## amorphous 2:1:2 indium-gallium-zinc oxide, O atom (bonded to 3 In and 1 Zn; 3.29 Å from the defect) at two interstitial H from a split H2 (charge 0; as one H on metal and a hydroxyl; the metals nearest to either H are Zn at 1.6 Å, In at 2.7 Å, In at 2.8 Å, Zn at 2.8 Å and In at 3.1 Å)
r²SCAN results
remark: such values missed their lab check; a learned potential made the glass
C_Q (e²qQ/h) of ¹⁷O: 2.61 MHz
asymmetry parameter of the nuclear quadrupole interaction: 0.75

## rutile (TiO2), cobalt dopant on a titanium site, charge 0, spin 1/2, about C1 symmetry, nucleus: O with 1 Co at 1.89 Å and 2 Ti at 1.92 to 1.98 Å, 1.89 Å from the atom with the most spin, mean of 3 alike
PBEsol on HSE06 geometries results
remark: a lower, rearranged state exists
isotropic ¹⁷O HFCC: -2.30 MHz
¹⁷O anisotropic hfi parameter (A∥ − a)/2: 4.78 MHz
nuclear quadrupole coupling constant of ¹⁷O: -4.86 MHz
N↑ − N↓ in the atom's Voronoi cell: 0.028 electrons

## amorphous ternary oxide containing indium and zinc in a mole ratio of 1 to 1, Zn atom (bonded to 4 O; 3.37 Å from the defect) at an O vacancy holding one H (charge +1; as H on metal; the missing O was bonded to 1 In and 2 Zn; nearest metals Zn at 1.7 Å, Zn at 1.9 Å, In at 2.2 Å, Zn at 3.3 Å and Zn at 3.5 Å)
r²SCAN results
remark: such values missed their lab check; a learned potential made the glass
zinc-67 quadrupolar coupling C_Q: 25.2 MHz
asymmetry parameter of the nuclear quadrupole interaction: 0.60

## the aqueous cleavage of the Si-O bond of Si(CH3)(OH)2-OSi(OH)3 (a cluster model of a low-k organosilicate) by HF with H3PO4, 3 further explicit waters, etchant at 1 mol/L, its parts already together, associative path
ωB97M-V/C-PCM//B3LYP-D4 results
remark: this method missed its lab check
ΔG‡ at 25 °C (maximum rise in G from the reactants or any prior minimum): 72.6 kJ/mol
log10 of the per-bond transition state theory rate in s⁻¹ at 25 °C with 1 M preformed etchant complex: 0.1

## β-ZrF4(100), ligand transfer F* + SiHCl(CH3)2 → H* + SiFCl(CH3)2, which hands H to a top Zr atom (originally bonded to 6 F), 1.54 nm² cell
transition-state theory on RPBE//r2SCAN+rVV10 results
remark: r2SCAN+rVV10 missed its lab check on barriers; a lower path may exist
log10 of the rate in s⁻¹ at which a free site reacts over the barrier with the gas at 1 Torr, 150 °C: -15.8
log10 of the rate in s⁻¹ at which a free site reacts over the barrier with the gas at 1 Torr, 250 °C: -12.8
log10 of the rate in s⁻¹ at which a free site reacts over the barrier with the gas at 1 Torr, 350 °C: -10.8

## water attack on the SiN_x model cluster Si(OH)3-NHSiH3 in the aqueous phase with rupture of the Si–N bond, extra explicit H2O: 6, medium: pure water, mechanism: associative
ωB97M-V/SMD//B3LYP-D4 results
remark: this method missed its lab check; ωB97M-V's Si-N barriers are far below those from measured etch rates
ΔG‡ at 25 °C (maximum rise in G from the reactants or any prior minimum): 71.1 kJ/mol
log10 of the reaction rate per bond in 1/s from the Eyring equation for pure water at 25 °C: 0.3

## HCOOH(ads) → COOH(ads) + H(ads) on acetylacetonate-covered Ru(10-15) (1.8 ligands/nm²), 1.69 nm² cell, acac: acetylacetonate
harmonic transition-state theory on RPBE//rev-vdW-DF2 results
remark: the saddle is mainly another motion than the bond's breaking
decadic logarithm of the forward rate coefficient in s⁻¹ at 200 °C: 12.7
decadic logarithm of the forward rate coefficient in s⁻¹ at 300 °C: 12.8
decadic logarithm of the forward rate coefficient in s⁻¹ at 400 °C: 12.9
log10 of the site-normalized backward rate constant in s⁻¹ at unit coverages, 300 °C: 4.2

## OH adsorbed on AlN(10-10), with one OH on each top Al and one H on each top N, coverage 1.08 per nm², reacted: OH2 (with H from the surface, unbound)
r2SCAN+rVV10 results
remark: not checked against measurements; the surface is metastable, as it has a lower form; other products may be lower
energy change on reactive adsorption of the gas-phase molecule (negative if exothermic): -1.06 eV

## the gas-phase oxidative addition Rh(C2H4)Cp + H2S → RhH(C2H4)Cp(SH)
CCSD(T)//ωB97X-D3(BJ) results
remark: the same calculation in ωB97M-V missed its lab check on transition metals' reaction enthalpies
ΔrH(298 K): -125.2 kJ/mol

## borosilicate glass with four B to 15 Si (modelled as Si30B8O72), one NH3 molecule, at one cell's bottleneck, in a ring of 7 Si and 7 O atoms, centred 1.85 Å from the nearest atom of the undisturbed glass, closest contact H to O 2.01 Å
PBE0-D3(BJ) on r2SCAN+rVV10 geometries results
remark: not checked against measurements; the glass is a bond-switching model; a lower path may be missing
overall permeation barrier along the optimal minimum-energy path (MEP) through the glass, referenced to the isolated gas species: 0.63 eV
diffusion barrier (highest point on the lowest-barrier path through the glass, relative to the lowest-energy site): 1.69 eV

## bare tetragonal SrTiO3(001), SrO-ended, ordered monolayer of the carboxylic acid C9H18O2 (R-COOH → RCOO* + H*, R = octyl, H* on a surface anion)
rev-vdW-DF2 results
remark: this kind of calculation missed its lab check
grafting density σ with the lower energy per molecule (tested at 3.3 and 4.95): 3.30 molecules/nm²

## reactant complex (RC) of the gas-phase OAT reaction CuI + N2O → CuOI + N2, multiplicity = 1
r2SCAN-D4//ωB97X-D3(BJ) results
remark: not checked against measurements
H − H(separated reactants) at 298 K: -111.7 kJ/mol

## reaction PtO(MeCp)* → Pt(MeCp)* + O* on Pt(111)
rev-vdW-DF2 results
remark: this method puts whole depositions too far uphill; an adsorbate's ring lies on the surface, and has nearly left its metal
energy of reaction with all species adsorbed separately: -0.35 eV

## gaseous AlH(NMe3), name: hydrido(trimethylamine)aluminium
binary-encounter-Bethe (BEB) theory on G0W0 levels//ωB97X-D3(BJ) results
remark: not checked against measurements
σ_ion (total, electron impact, 50 eV): 15.9 Å²
σ_ion (total, electron impact, 70 eV): 16.1 Å²
σ_ion (total, electron impact, 100 eV): 15.2 Å²
σ_ion (total, electron impact, 200 eV): 11.5 Å²
σ_ion (total, electron impact, 500 eV): 6.55 Å²
σ_ion (total, electron impact, 1000 eV): 3.93 Å²

## Si_i near the SiO2/Si3N4 interface, 6.6 Å into a-Si3N4 from interface 2, q = +4: 4 N neighbours, q = -2: 1 H + 2 N + 1 Si neighbours
TASK results
remark: one site in one model; includes a wider rearrangement of the stack; its rebonding leaves an atom further out short of a bond; the defect moves or rebonds away from this site; not converged with the cell's size; the same calculation in HSE06 missed its lab check
U_eff (q = +3): -1.11 eV

## Mg diffusion in fcc Cu along the Σ3 (112) symmetric tilt grain boundary with tilt axis [1-10]
RPBE results
remark: the same calculation in r2SCAN missed its lab check
diffusion activation energy along [1-10], including any defect formation: 0.97 eV
diffusion activation energy along [11-1], including any defect formation: 1.39 eV
minimum activation energy over directions, referenced to bulk diffusion: -0.57 eV
Ea,gb(min) − Ea,bulk + ΔE_seg: -0.85 eV

## C on Si's site near the interface of nitrided SiO2 on the polar faces of 4H-SiC, 1.1 Å into the 4H-SiC from interface 2, the C face, (000-1), of 4H-SiC against nitrided SiO2, at a site bonded to 2 C + 2 N
HSE results
remark: one site in one model; this method missed its lab check
U_eff (q = -2): 1.78 eV

## otherwise bare InN(11-20), reaction NH3(g) + C2H5* → NH2* + C2H6(g) (exchange with a surface group; the molecule's H atom bonds to the surface group's C atom, and the rest of the molecule stays on the surface) at a surface In atom, adjacent N-H group, surface supercell of 1.40 nm²
transition-state theory on rev-vdW-DF2//r2SCAN+rVV10 results
remark: not checked against measurements; the barrier may be largely the molecule's release from another site
decadic logarithm of the rate per available site in 1/s, from the gas phase over the barrier, at 1 Torr and 400 °C: 0.9
decadic logarithm of the rate per available site in 1/s, from the gas phase over the barrier, at 1 Torr and 550 °C: 1.2
decadic logarithm of the rate per available site in 1/s, from the gas phase over the barrier, at 1 Torr and 700 °C: 1.4
common logarithm of the rate constant in s⁻¹ for the adsorbed reactant to cross the barrier at 400 °C: 1.3
common logarithm of the rate constant in s⁻¹ for the adsorbed reactant to cross the barrier at 550 °C: 3.5
common logarithm of the rate constant in s⁻¹ for the adsorbed reactant to cross the barrier at 700 °C: 5.0

## reaction cyclo[CH2CH2CH2CHCH2CH2CHCH]* → cod* + H* on Al/Cu-terminated θ-CuAl2(101), cod: 1,5-cyclooctadiene
rev-vdW-DF2 results
remark: the barrier may be too low, as DFT didn't follow the whole path
length of the breaking C-H bond in the transition state: 2.01 Å
magnitude of the imaginary vibrational wavenumber at the saddle point, slab kept rigid: 210 cm-1
net Bader charge of the adsorbate at the transition state: -0.82 e
ZPE correction to Ea,fwd: -0.18 eV

## W(110) with one threefold-site O atom per two top-layer W atoms (2×1 periodicity), surface O atom (bonded to 3 W, and to Si of the adsorbate; 0.2 Å above the adsorbate-free surface's top heavy atom) beside reacted SiMe3Cl (split into C3H9Si (on O) and Cl (on W)), adsorbed at an areal density of 0.88/nm²
r2SCAN+rVV10 results
remark: other products may be lower
O-W bond length (min): 2.11 Å
largest bond length d(O–W): 2.26 Å
substrate–adsorbate bond distance d(O–Si): 1.73 Å

## amorphous 1:4:1 indium-gallium-zinc oxide, O atom (bonded to 3 Ga; 2.89 Å from the defect) at an O vacancy with one H 2.6 Å away (charge -1; as H on metal; the missing O was bonded to 1 In and 2 Ga; the metals nearest to the vacant site are Ga at 1.4 Å, In at 1.9 Å, Ga at 2.1 Å, Zn at 3.1 Å and Ga at 3.4 Å)
r²SCAN results
remark: such values missed their lab check; a learned potential made the glass; metals trap two of the electrons, and in HSE06 such forms are almost never as stable as charge +1
C_Q (e²qQ/h) of ¹⁷O: 5.63 MHz
asymmetry parameter of the nuclear quadrupole interaction: 0.41

## regular Ge-O bond near the HfO2/Ge(001) interface, 0.0 Å into the Ge from interface 1, the upper (001) face of Ge against HfO2, total charge 0, reaction: Ge-O + H2 → Ge-H + H-O
RPBE results
remark: one path at one site in one model; the bonds that change differ from those named; an end point may not be fully relaxed; not checked against measurements
EIS − E(site⁰) − E(H2, gas): 0.61 eV
relative energy of the transition state (zero: separated neutral site and H2 gas molecule): 2.17 eV
final-state energy relative to the isolated neutral site and gas-phase H2: 0.68 eV

## aqueous conversion of [Pd(C2H6NO)(H2O)2]⁺ (square planar, singlet, ligand bound by 1 alcohol O and 1 amine N) to [Pd(C2H7NO)(OH)(H2O)2]⁺ (square planar, singlet, ligand bound by 1 amine N, protonated at alcohol O), balanced by liquid water; ligand, in any protonation state: ethanolamine
r2SCAN-D4/SMD//B3LYP-D4 with no outer waters results
remark: not checked against measurements
standard Gibbs energy change (ΔG°, 25 °C): 13.5 kJ/mol

## Si3N4 on (001)-oriented Si, Si vacancy (charge -1; spin moment 1 μB; 3.8 Å into the Si from the interface; nearest its centre are Si at 2.1 Å, Si at 2.2 Å and Si at 2.3 Å) in a stack
PBEsol on HSE06 geometries results
remark: atoms' shifts narrowly missed their lab check; one small model of the interface; atoms move off their sites
defect-induced initial-state N 1s CLS of a single atom at 4.2 Å from the centre of the defect: -0.29 eV

## GB diffusion of Si in bcc Mo (along the Σ5(210)[001] STGB)
RPBE results
remark: the same calculation in r2SCAN missed its lab check
diffusion activation energy along [001], including any defect formation: 2.61 eV

## short-circuited Pt(111)/wurtzite Al0.67Sc0.33N(0001)/Pt(111) capacitor, 8 cation planes thick, ordered alloy with zigzag chains of the rarer cation, fcc Pt strained to fit the film, abrupt single-domain model, with Ti in place of the metal of the electrode's first plane at its top interface, polarized away from the top interface, at the interface that the polarization points toward
r2SCAN+rVV10 results
remark: not checked against measurements; an electrode reconstructed
areal density of Al(film)–Pt(electrode) contacts: 7.2 per nm²
smallest interatomic separation between film-side Al and electrode-side Pt: 2.50 Å
mean separation of film Al and electrode Pt atoms in contact across the interface: 2.52 Å
areal density of Sc(film)–Pt(electrode) contacts: 14.5 per nm²
smallest interatomic separation between film-side Sc and electrode-side Pt: 2.70 Å
mean separation of film Sc and electrode Pt atoms in contact across the interface: 3.10 Å

## a-HfO2 (6.7 OH/nm²), Cl atom (bonded to Nb, and to Hf of the surface) of intact adsorbed NbCl5, adsorbed at an areal density of 0.84/nm²
r2SCAN ΔSCF on r2SCAN+rVV10 geometries results
remark: its lab check passed, but had no case like this; one small patch, and a learned potential made the glass; a bond of the surface opens
Cl 2p3/2 core-level binding energy (CLBE, from the surface's pre-adsorption vacuum level, aligned to one measured peak): 203.17 eV

## Al2SbAs (P-4m2), vanadium (V, which isn't a vacancy) on Al's site, an ordered alloy
HSE results
remark: spin-orbit coupling matters here, and is left out; less sure for a partly filled d or f shell; this method missed its lab check
(0/−1) CTL above the VBM: 0.98 eV
(0/−1) CTL below the CBM: 0.36 eV

## intermediate of the NbO(OH)2-ONbO(OH)2 + F⁻ reaction (Nb–O cleavage, aqueous, Nb2O5 cluster model), 3 further explicit waters, etchant at 1 mol/L, a path on which the metal first binds the new group; at this point: with the bond whole and a new group other than water on the metal
ωB97M-V/SMD//B3LYP-D4 results
Wiberg bond index of the Nb–O bond to the leaving group: 0.76

## individual Cd atom on a free-standing 1H-MoSe2 monolayer in which O occupies one Se site of the upper Se plane, initial adsorption site, atom arriving from below
r2SCAN+rVV10 results
remark: this method missed its lab check
z coordinate relative to the sheet's mid-plane: -4.57 Å

## the second intermediate in the aqueous cleavage of the Si-N bond of Si(OH)3-NHSi(NH2)3 (a cluster model of silicon nitride) by water, 3 further explicit waters, in pure water, associative path; at this point: adduct
B3LYP-D4/C-PCM results
r(Si–N_leaving): 2.100 Å

## β-Si3N4(10-10) with 4.5 NH2 and 4.5 NH per nm², band of the rock of CH3 bonded to N (mixed with the antisymmetric N-C stretch of CH3 bonded to N; the 3rd highest in wavenumber of 3 such; 6 modes per cell) at the reacting site after the step N-H* + Hf(NMe2)4 → N-Hf(NMe2)3* + HNMe2, 1.3 nm² cell
r2SCAN+rVV10 results
remark: not checked against measurements; the product may have lower forms
out-of-plane IR intensity per cell: 6.9 km/mol